First-principles data

crystal & case & functional & remark & core-level Ir 4f7/2 binding energy (from the Fermi level, calibrated to one measured line) [eV] & core-level Ir 4f7/2 binding-energy shift (relative to the substrate's own line) [eV] \\
\hline
uncovered (111) face of iridium & surface Ir atom (bonded to H and 9 Ir, and to Si of the adsorbate; 0.2 Å above the adsorbate-free surface's top heavy atom) beside reacted SiH(NMe2)3 (split into C6H18N3Si (on Ir) and H (on Ir)), surface coverage 0.98 nm⁻² & RPBE ΔSCF on r2SCAN+rVV10 geometries & its lab check passed, but had no case like this; other products may be lower & 60.54 & -0.27 \\